Calculated properties

Q: What does r2SCAN-L give for TaPd6Al (P4/mmm)?
A: The density of states within about 0.2 eV of the Fermi level is 0.164 states/eV per atom.

Task: estimate the hybrid DFT (HSE06) result for Ta₃Ag (Pm3̄n, no. 223).
Answer: density of states within about 0.2 eV of the Fermi level 1.275 states/eV per atom

Task: estimate the WC result for Ca₂Rh₃Ni (R3̄m, no. 166) (+2% uniaxial strain along [1-100], other dimensions held).
Answer: density of states within about 0.2 eV of the Fermi level 0.936 states/eV per atom

Q: What does vdW-DF-cx give for ordered In₀.₂₅Ga₀.₇₅As₀.₂₅Sb₀.₇₅ (Cm, no. 8) (at 6 GPa)?
A: The density of states within about 0.2 eV of the Fermi level is 0.365 states/eV per atom.